DFT results

Formula; Space group; System; Functional; Remark; Result
P1 Pb1 S3; -; atomically thin sheet; PBEsol; -; "average nearest-neighbor distance ⟨d_NN⟩ 2.224 Å; thickness d from the bottommost to the topmost atom 3.353 Å; lattice parameter a 6.569 Å; S-site bond distance averaged over the first neighbor shell 2.035 Å"
ordered CoGe0.5Si0.5; P2_1, #4; [010], [001] shear strain component = +1.5%; PBEsol; -; "average nearest-neighbor distance ⟨d_NN⟩ 2.319 Å; shortest Ge nearest-neighbour distance 2.340 Å; longest Ge–neighbour distance in the first coordination sphere 2.822 Å"
Co1 Fe2 Mn1; P4/mmm, #123; lattice fixed to that of Fe2CoPd; PBEsol; -; "average nearest-neighbor distance ⟨d_NN⟩ 2.501 Å; average nearest-neighbor distance at the 12-coordinate Mn site 2.629 Å"
Al2 N3 Sc1; Cm, #8; lattice fixed to that of GaAl2N3; PBE; -; "average nearest-neighbor distance ⟨d_NN⟩ 1.884 Å; average nearest-neighbor distance at the 4-coordinate Sc site 2.014 Å"
Fe1 Li2 Ni1 O4; I-4m2, #119; +1.6% equibiaxial strain in (110), other strain components zero; PBEsol; -; "average nearest-neighbor distance ⟨d_NN⟩ 1.924 Å; shortest Li nearest-neighbour distance 2.025 Å; longest Li–neighbour distance in the first coordination sphere 2.255 Å"
Ag1 Ir1 Ru2; Pmm2, #25; +1% equibiaxial strain in (001), other strain components zero; PBEsol; -; "average nearest-neighbor distance ⟨d_NN⟩ 2.646 Å; shortest Ru nearest-neighbour distance 2.586 Å; longest Ru–neighbour distance in the first coordination sphere 3.001 Å"
Au1 Ga1 S1 Se1; R3m, #160; lattice fixed to that of AuSbSSe; PBE+D3(BJ); doubtful; average nearest-neighbor distance ⟨d_NN⟩ 2.447 Å
Ge4 Pd1 Pt3; Pm, #6; lattice fixed to that of Ni3PdGe4; PBEsol; -; "average nearest-neighbor distance ⟨d_NN⟩ 2.414 Å; average nearest-neighbor distance at the 10-coordinate Pt site 2.600 Å"
spinel HgCr2S4; -; uniaxial strain ∥ [001]: -3%, transverse dimensions constant; PBEsol; -; "average nearest-neighbor distance ⟨d_NN⟩ 2.371 Å; shortest Cr nearest-neighbour distance 2.355 Å; longest Cr–neighbour distance in the first coordination sphere 2.367 Å"
α-SnO; P4/nmm, #129; +3% equibiaxial strain in (001), other strain components zero; PBE+D3(BJ); -; "average nearest-neighbor distance ⟨d_NN⟩ 2.275 Å; shortest O nearest-neighbour distance 2.275 Å; longest O–neighbour distance in the first coordination sphere 2.275 Å"
Nb3Au; Pm-3n; -3% uniaxial strain along [111], other dimensions held; r²SCAN; -; "average nearest-neighbor distance ⟨d_NN⟩ 2.655 Å; shortest Nb nearest-neighbour distance 2.581 Å; longest Nb–neighbour distance in the first coordination sphere 3.227 Å"
C2 Ge3; Cm, #8; +1.5% equibiaxial strain in (001), other strain components zero; PBE; -; "average nearest-neighbor distance ⟨d_NN⟩ 1.960 Å; shortest C nearest-neighbour distance 1.500 Å; longest C–neighbour distance in the first coordination sphere 2.427 Å"